[DFT-r2SCAN] Ge (Fd-3m) with Be on 3.12% of the Ge sites (1.4×10²¹ cm⁻³), periodic array of neutral dopants, at the undoped r2SCAN lattice (remark: not checked against measurements): calculated bandgap variation arising from impurity-induced lattice strain alone = 0.052 eV